First-principles data

Formula & Symmetry & Functional & Result \\
\hline
Ce$_{2}$LaO$_{8}$U & Pmmm & r2SCAN+U & mean La Bader volume 17.2 Å³; mean Ce Bader volume 15.2 Å³; mean U Bader volume 14.8 Å³; mean O Bader volume 12.8 Å³ \\
CeNaS$_{2}$ & R$\bar{3}$m & r2SCAN & electron effective mass 6.10 m₀ \\
Rb4Ag3F10 & I4/mmm & r2SCAN & net magnetic moment μ 0.04 Bohr magnetons per atom \\
CoFe$_{7}$ & Immm & r2SCAN & rigidity modulus 75.0 GPa; elastic modulus 198 GPa; transverse contraction ratio 0.32; calculated density 8.05 g/cc; bulk modulus B 181 GPa; universal anisotropy 0.99 \\